Calculated properties

| formula | symmetry | system | method | remark | enthalpy difference with respect to the R3̄m structure [meV per atom] |
|---|---|---|---|---|---|
| wurtzite GaSb | P6₃mc, #186 | under an applied pressure of 2 GPa | SCAN | doubtful: it includes the strain energy of another functional's geometry | -348.5 |
| Co₃Ta | P3m1, #156 | under an applied pressure of 5 GPa | EAM (force field) | - | 63.53 |
| Sb₂Te₃ | Immm, #71 | under an applied pressure of 2 GPa | PET-OMat-S (machine-learned potential) | doubtful: it includes the strain energy of another functional's geometry | 110.9 |